{"formula": "BaMnF₄ (barium manganese fluoride)", "sg": "I4/mcm", "xc": "r²SCAN+U", "m_h (∥ ab) [m0]": 22, "m_h* (∥ c) [m0]": 5.4}
{"formula": "Ag₂MnSnBr₆ (silver manganese tin bromide)", "sg": "R3̄", "xc": "r²SCAN+U+rVV10", "m_h (∥ ab) [m0]": 2.5, "m_h* (∥ c) [m0]": 2.3}
{"formula": "InSbTe3", "sg": "R3m", "xc": "r²SCAN+rVV10", "m_h (∥ ab) [m0]": 0.37, "m_h* (∥ c) [m0]": 0.44}
{"formula": "C₁₂H₁₇ClFNO", "sg": "P2₁", "xc": "r²SCAN+rVV10", "effective hole mass parallel to b [m0]": 9.5}
{"formula": "Na₂LiVO₄ (sodium lithium vanadium oxide)", "sg": "Pmn2₁", "xc": "r²SCAN", "hole effective mass along a [m0]": 5.3, "m_h* (∥ c) [m0]": 8.3, "effective hole mass parallel to b [m0]": 9.2}
{"formula": "CrVO2Br2", "sg": "Pmm2", "xc": "r²SCAN+U+rVV10", "effective hole mass parallel to b [m0]": 1.6, "hole effective mass along a [m0]": 4.2, "m_h* (∥ c) [m0]": 10}
{"formula": "SnH₄ (tin hydride)", "sg": "C2/c", "xc": "r²SCAN+rVV10", "hole mass 6° off [101̄] [m0]": 0.65, "hole mass 6° off [101] [m0]": 3.6, "effective hole mass parallel to b [m0]": 5.5}
{"formula": "Sr(OH)₂", "sg": "Pnma", "xc": "r²SCAN", "effective hole mass parallel to b [m0]": 2.6, "m_h* (∥ c) [m0]": 3.1}
{"formula": "orthorhombic KMgCl₃", "xc": "r²SCAN", "effective hole mass parallel to b [m0]": 1.8, "m_h* (∥ c) [m0]": 3.4, "hole effective mass along a [m0]": 3.5}
{"formula": "Pa₂MgSb₂N₂", "sg": "C2/m", "xc": "r²SCAN", "effective mass of holes at 2° to the a-axis [m0]": 0.29, "hole mass 2° off the ab-plane normal [m0]": 0.70, "effective hole mass parallel to b [m0]": 4.2}
{"formula": "C17H15N7O", "sg": "P-1", "xc": "r²SCAN+rVV10", "hole mass 10° off [11̄1] [m0]": 1.7, "hole mass 18° off the (010) normal [m0]": 12}
{"formula": "Na2PbZnF8", "sg": "Cmmm", "xc": "r²SCAN", "hole effective mass along a [m0]": 2.4, "m_h* (∥ c) [m0]": 11}